DFT results

* reaction Ru(cymene)(chd)(g) + 5 HCHO(g) → Ru(s) + 8 C2H2(g) + 5 CO(g) + 8 H2(g), chd: 1,3-cyclohexadiene, cymene: p-cymene: r2SCAN+rVV10//rev-vdW-DF2 (remark: this method missed its lab check, putting depositions too far uphill) E_elec(products) − E_elec(reactants) 23.71 eV, Gibbs free energy of reaction at 200 °C and 1 bar partial pressure of each gas 10.84 eV, Gibbs free energy of reaction at 300 °C and 1 bar partial pressure of each gas 8.63 eV, Gibbs free energy of reaction at 400 °C and 1 bar partial pressure of each gas 6.40 eV
* Mo(C6H6)2(g) + 9 CH3OH(g) → Mo(s) + 9 CO(g) + 12 CH4(g): optB88-vdW//rev-vdW-DF2 (remark: this method missed its lab check, putting depositions too far uphill) E_elec(products) − E_elec(reactants) -0.82 eV, Gibbs free energy of reaction at 200 °C and 1 bar partial pressure of each gas -9.50 eV, Gibbs free energy of reaction at 300 °C and 1 bar partial pressure of each gas -11.06 eV, Gibbs free energy of reaction at 400 °C and 1 bar partial pressure of each gas -12.59 eV
* the reaction Rh(acac)(cod)(g) + 11 (CH3)2NNH2(g) → Rh(s) + 11 CH3NCH2(g) + 11 HCN(g) + 2 CO(g) + 41/2 H2(g), acac: acetylacetonate, cod: 1,5-cyclooctadiene: RPBE//rev-vdW-DF2 (remark: this method missed its lab check, putting depositions too far uphill) E_elec(products) − E_elec(reactants) 18.45 eV, Gibbs free energy of reaction at 200 °C and 1 bar partial pressure of each gas -10.24 eV, Gibbs free energy of reaction at 300 °C and 1 bar partial pressure of each gas -14.97 eV, Gibbs free energy of reaction at 400 °C and 1 bar partial pressure of each gas -19.77 eV